Simulation summary

Within GGA-PBEsol, Co$_{3}$Ni$_{3}$Sb$_{2}$ [P4mm] (uniaxial [100] strain of +1%, laterally clamped) is found to have an average nearest-neighbor distance ⟨d$_{NN}$⟩ of 2.577 angstrom, a shortest center-to-vertex distance in the Co coordination polyhedron of 2.563 angstrom and a longest center-to-vertex distance in the Co coordination polyhedron of 2.610 angstrom.
Within GGA-PBEsol, a sheet of Ti2GeO2 is found to have an average nearest-neighbor distance ⟨d$_{NN}$⟩ of 1.975 angstrom, a z$_{max}$ − z$_{min}$ of the atomic positions of 6.257 angstrom, a unit-cell parameter a of 3.076 angstrom and a Ti-site bond length averaged over the 2 nearest neighbours of 1.798 angstrom.
Within GGA-PBEsol, a two-dimensional crystal of CuGaBr$_{4}$ (ε$_{biax}$ = +2% in plane) is found to have an average nearest-neighbor distance ⟨d$_{NN}$⟩ of 2.549 angstrom, a z$_{max}$ − z$_{min}$ of the atomic positions of 2.978 angstrom, a shortest center-to-vertex distance in the Br coordination polyhedron of 2.475 angstrom and a longest center-to-vertex distance in the Br coordination polyhedron of 2.692 angstrom.
GeSiO4 [P21] (-1.5% biaxial strain in the (001) plane, other dimensions held) was studied in GGA-PBEsol, where its average nearest-neighbor distance ⟨d$_{NN}$⟩ equals 1.665 angstrom, its shortest center-to-vertex distance in the Ge coordination polyhedron equals 1.744 angstrom and its longest center-to-vertex distance in the Ge coordination polyhedron equals 1.756 angstrom.